First-principles data

* Hf3TiN4 [#139], neutral C interstitial defect (C_i), 32-atom host supercell, chemical potentials taken from the elemental phases: GGA-PBE defect formation energy 4.21 eV
* YIr2Si2 [#139], neutral N interstitial defect (N_i), 25-atom host supercell, chemical potentials taken from the elemental phases: PET-MAD-S 1.6 (machine-learned potential) defect formation energy -0.24 eV
* GeSiO4 [P-421m], neutral O interstitial, 24-atom cell, from the pure elements: GGA-PBEsol defect formation energy 4.12 eV
* Ta2O5 [Cmmm], neutral Cu interstitial, under +1.5% of biaxial strain in the (001) plane, 42-atom cell, Ta-rich: GGA-PBE defect formation energy 2.31 eV
* alpha-cristobalite SiO2 [P41212], neutral Si vacancy, 24-atom cell, Si-rich: AM05 (remark: doubtful: it includes the strain energy of another functional's geometry) defect formation energy 15.64 eV
* Li2CuS2 [P-4m2], neutral S vacancy, under -1.5% of biaxial strain in the (001) plane (on the ordered crystal's own axes), 30-atom cell, from the pure elements: PBE+D3(BJ) (remark: doubtful: it includes the strain energy of another functional's geometry) defect formation energy 1.42 eV
* ZrTe5 [Cmcm], neutral Zr interstitial, 36-atom cell, Te-rich: r2SCAN+D3(BJ) defect formation energy 3.15 eV
* MoCoNi3Si7 [#160], neutral Mo on the Si site (Mo_Si) (site 7 of 7), 36-atom host supercell, chemical potentials taken from the elemental phases: DFT-LDA (remark: doubtful: it includes the strain energy of another functional's geometry) defect formation energy 1.06 eV
* W2MoS4Se2, neutral Se on the W site (Se_W) (next to 4 S and 2 Se) in a sheet, 27-atom host supercell, chemical potentials taken from the elemental phases: PW91 (remark: doubtful: it includes the strain energy of another functional's geometry) defect formation energy 6.13 eV
* WMoS2Te2 [#187], neutral S on the W site (S_W), 24-atom host supercell, chemical potentials taken from the elemental phases: rev-vdW-DF2 defect formation energy 4.39 eV
* Pb2Pd3As [R-3m], neutral Pb-on-Pd antisite, 24-atom cell, from the pure elements: GGA-PBE defect formation energy 1.37 eV
* hexagonal close-packed Zr, neutral N interstitial defect (N_i), 36-atom host supercell, chemical potentials taken from the elemental phases: PET-MAD-S 1.6 (machine-learned potential) defect formation energy -4.15 eV
* beta-Ge3N4 [P63/m], neutral N vacancy (site 1 of 2), 28-atom cell, N-rich: SevenNet-0+D3(BJ) (machine-learned potential) defect formation energy 2.37 eV
* Al2AsSb [P1], neutral Sb-on-Al antisite (site 4 of 6), 24-atom cell, from the pure elements: DFT-LDA (remark: doubtful: it includes the strain energy of another functional's geometry) defect formation energy 1.88 eV
* HfZrTi2O8 [Cm], neutral O vacancy (site 2 of 8), 36-atom cell, from the pure elements: GGA-PBEsol defect formation energy 5.73 eV
* Bi2Sb4Te9, neutral Sb on the Te site (Sb_Te) (site 3 of 9) in a sheet, 30-atom host supercell, chemical potentials taken from the elemental phases: r²SCAN defect formation energy 1.16 eV
* InGa2As3 [#1], neutral Ga monovacancy (V_Ga) (site 1 of 4), 24-atom host supercell, chemical potentials taken from the elemental phases: DFT-LDA (remark: doubtful: it includes the strain energy of another functional's geometry) defect formation energy 3.24 eV
* Mo2CuAl5 [#123], neutral Al monovacancy (V_Al) (next to 6 Al, 2 Cu and 4 Mo), 32-atom host supercell, chemical potentials taken from the elemental phases: PET-MAD-S 1.6 (machine-learned potential) defect formation energy 2.46 eV
* MgCdTe2 [#160], neutral Te monovacancy (V_Te) (next to 3 Cd and 1 Mg), 28-atom host supercell, chemical potentials taken from the elemental phases: DFT-LDA (remark: doubtful: it includes the strain energy of another functional's geometry) defect formation energy 3.01 eV
* TiAl2 [Cmmm], neutral Ti vacancy, 36-atom cell, Ti-rich: GGA-PBEsol defect formation energy 2.21 eV
* graphite (C) [#194], neutral O interstitial defect (O_i), 36-atom host supercell, chemical potentials taken from the elemental phases: GGA-PBEsol (remark: doubtful: it includes the strain energy of another functional's geometry) defect formation energy 2.34 eV
* tetragonal gamma-LiAlO2, neutral Li monovacancy (V_Li), 32-atom host supercell, chemical potentials taken from the elemental phases: r²SCAN defect formation energy 5.71 eV
* WZ GaAs, neutral As monovacancy (V_As), supercell of 36 atoms, under arsenic-rich conditions: GGA-PBE (remark: doubtful: it includes the strain energy of another functional's geometry) defect formation energy 2.74 eV
* Li2CdSiO4 [#12], neutral O monovacancy (V_O) (5-fold site), (001) biaxial strain ε = -2.4% (indexed on the ordered crystal's axes), 24 atoms per cell, elemental reference states: PBE+D3(BJ) defect formation energy 5.34 eV